Computed values

orthorhombic Ba2F6Hg in Immm | DFT (r2SCAN) | average volume of barium atoms by Bader partitioning 23.8 Å3 | average volume of mercury atoms by Bader partitioning 18.4 Å3 | average volume of fluorine atoms by Bader partitioning 15.1 Å3
trigonal AgBaF6Y in P-31c | DFT (r2SCAN) | average volume of silver atoms by Bader partitioning 20.8 Å3 | average volume of barium atoms by Bader partitioning 27.0 Å3 | average volume of yttrium atoms by Bader partitioning 12.3 Å3 | average volume of fluorine atoms by Bader partitioning 18.2 Å3